Formula; Space group; Functional; Remark; Result
silver(II) sulfate; I-4; rMS-RPBEl; doubtful: it relaxed to a cell whose proportions differ from the given one's by over 8%; volume per atom 15.8 A^3/atom
In2SnS5; P1; PBEsol; -; theoretical smallest direct gap 1.319 eV